{"compound": "rock-salt CaTe", "space_group": "Fm-3m", "system": "(210) surface, ending in half a plane of CaTe over CaTe", "method": "r2SCAN+rVV10", "shift of the outer Ca atoms toward the vacuum, relative to the slab midplane [Å]": -0.19, "shift of the outer Te atoms toward the vacuum, relative to the slab midplane [Å]": 0.09}
{"compound": "cementite-type Fe3B (010)", "system": "top layer Fe, then FeB", "method": "DFT-r2SCAN", "shift of the outer Fe atoms toward the vacuum, relative to the slab midplane [Å]": -0.12}
{"compound": "SrMn(CO3)2 (0001)", "space_group": "No. 148", "system": "top layer a half layer of Mn, then CO3", "method": "r2SCAN+U", "shift of the outer Mn atoms toward the vacuum, relative to the slab midplane [Å]": -0.63}
{"compound": "Ba3Bi2(PO4)4 (100)", "space_group": "No. 15", "system": "top layer Ba, then O", "method": "DFT-r2SCAN", "shift of the outer Ba atoms toward the vacuum, relative to the slab midplane [Å]": -0.30}